Within r2SCAN+rVV10, Sr3Sn2O7(100)/BaSrTi2O6(110) [perovskite (100)] is found to have a work of separation of 3.00 J/m², a shortest distance across of 1.94 Å and an interface dipole of -2.70 eV.
Within r2SCAN+rVV10, CuZn(110) on TiSi2(001) (C54 structure) is found to have a work of separation of 2.82 J/m², a work of adhesion (at most twice the metal's surface energy) of 2.82 J/m², a contact angle of 42 degrees and a spacing of 2.11 Å.
Within r2SCAN+rVV10, Pnma HfSi(210) on C2/m Ta2Te3(20-1) is found to have a work of separation of 0.72 J/m², a shortest distance across of 2.87 Å and a contact potential of -0.60 eV.
Within r2SCAN+rVV10, RuAl(110) deposited on MoB(112) is found to have a work of separation of 4.75 J/m², a work of adhesion (at most twice the metal's surface energy) of 4.75 J/m², a contact angle of 41 degrees and a spacing of 1.70 Å.
Within r2SCAN+rVV10, RuAl(100)/Te(10-10) (remark: this method failed a lab check: work of separation) is found to have a work of separation of 3.63 J/m².
Cu(111) deposited on LiTaO3(10−10) was studied in r2SCAN+rVV10 (remark: this method failed a lab check: a work of adhesion's change between two substrates), where its work of separation equals 1.01 J/m², its work of adhesion (at most twice the metal's surface energy) equals 1.01 J/m² and its contact angle equals 117 degrees.
cubic ZnS(110)/AlGaN2(100) [wurtzite (11-20)] was studied in r2SCAN+rVV10, where its work of separation equals 0.93 J/m², its shortest distance across equals 1.96 Å and its interface dipole equals 0.39 eV.
ZnSe(110)/CuGaSe2(110) was studied in r2SCAN+rVV10, where its work of separation equals 1.07 J/m², its shortest distance across equals 2.38 Å and its interface dipole equals -0.16 eV.
RhSi(110)/LaYO3(100) was studied in r2SCAN+rVV10 (remark: this method failed a lab check: work of separation), where its work of separation equals 1.61 J/m².
Within r2SCAN+rVV10, RuO2(100)/KTbS2(10-14) (remark: this method failed a lab check: work of separation) is found to have a work of separation of 1.09 J/m².
Within r2SCAN+rVV10, Cmc21 Si2N2O(110) on Pbca HfO2(010) is found to have a work of separation of 2.80 J/m², a shortest distance across of 1.66 Å and an interface dipole of 0.21 eV.
Within r2SCAN+rVV10, VIr3(110)/tetragonal PbTiO3(100) (remark: this method failed a lab check: work of separation) is found to have a work of separation of 2.12 J/m².
Within r2SCAN+rVV10, Ni(001) deposited on Li3PO4(110) (remark: this method failed a lab check: a work of adhesion's change between two substrates) is found to have a work of separation of 0.67 J/m², a work of adhesion (at most twice the metal's surface energy) of 0.67 J/m² and a contact angle of 140 degrees.
triclinic HfZrO4(101) [baddeleyite (-101)]/As2Se3(010) was studied in r2SCAN+rVV10, where its work of separation equals 0.62 J/m², its shortest distance across equals 1.87 Å and its interface dipole equals -0.67 eV.
NiSb(10-10)/CaZn2P2(10-11) was studied in r2SCAN+rVV10 (remark: this method failed a lab check: work of separation), where its work of separation equals 0.54 J/m².
Ga2AsP(001) [zincblende (100)]/Bi2O3(10-1) was studied in r2SCAN+rVV10, where its work of separation equals 0.89 J/m², its shortest distance across equals 1.82 Å and its interface dipole equals 1.50 eV.
MnF2(100)/RbLuSe2(10-11) was studied in r2SCAN+rVV10, where its work of separation equals 0.62 J/m², its shortest distance across equals 2.15 Å and its interface dipole equals 1.59 eV.
Within r2SCAN+rVV10, PdF4(100)/SnWO4(010) is found to have a work of separation of 2.05 J/m², a shortest distance across of 1.91 Å and an interface dipole of 5.44 eV.
Rh(001) deposited on WO3(001) was studied in r2SCAN+rVV10 (remark: this method failed a lab check: a work of adhesion's change between two substrates), where its work of separation equals 0.97 J/m², its work of adhesion (at most twice the metal's surface energy) equals 0.97 J/m² and its contact angle equals 133 degrees.
Within r2SCAN+rVV10, AgMg(110) deposited on ZnTiO3(0001) (remark: this method failed its lab check) is found to have a work of separation of 1.68 J/m², a work of adhesion (at most twice the metal's surface energy) of 1.68 J/m² and a contact angle of 57 degrees.
Within r2SCAN+rVV10, Tm2O3(110)/ferroelectric orthorhombic HfO2(110) is found to have a work of separation of 3.44 J/m², a shortest distance across of 2.08 Å and an interface dipole of -1.03 eV.
Within r2SCAN+rVV10, F-43m GaN(100) on Pa-3 ZnSe2(100) is found to have a work of separation of 2.69 J/m², a shortest distance across of 1.99 Å and an interface dipole of 1.28 eV.
Within r2SCAN+rVV10, Pd3S(111)/ScAl3(100) is found to have a work of separation of 4.44 J/m², a shortest distance across of 2.40 Å and a contact potential of 0.45 eV.
Within r2SCAN+rVV10, hexagonal ZnS(10-10) [4H polytype]/PbSe(111) is found to have a work of separation of 0.34 J/m², a shortest distance across of 2.42 Å and an interface dipole of 0.87 eV.